r2SCAN ΔSCF predicts that an In atom (neighbours O at 2.04, 2.11, 2.11, 2.14 and 2.17 Å; nearest metal In at 3.10 Å; 2.07 Å from the defect) at an O vacancy (charge +2; the missing O was bonded to 3 In; nearest metals In at 2.1 Å, In at 2.1 Å, In at 2.3 Å, In at 3.5 Å and In at 3.6 Å) in amorphous In2O3 (remark: not checked against measurements; a learned potential made the glass; includes a lasting rearrangement of the glass; without the cell's charged background, about 0.2 eV higher per unit of positive charge) has a core-level In 3d binding-energy shift (relative to its element's mean in the defect-free film) of -0.17 eV. HSE06 ΔSCF on r2SCAN geometries predicts that an In atom (with a share of the trapped electrons; neighbours O at 2.12, 2.20 and 2.20 Å; nearest metal In at 2.88 Å; 5.23 Å from the defect) at interstitial H (charge -1; as a hydroxyl; nearest metals In at 2.5 Å, Ga at 2.5 Å, Ga at 2.6 Å, Zn at 2.6 Å and In at 3.1 Å) in low-density amorphous InGaZnO4 (5.53 g/cm³) (remark: not checked against measurements; a learned potential made the glass; metals trap two of the electrons, and in HSE06 such forms are almost never as stable as charge +1; includes a lasting rearrangement of the glass; without the cell's charged background, about 0.2 eV higher per unit of positive charge) has a core-level In 3d binding-energy shift (relative to its element's mean in the defect-free film) of -0.41 eV.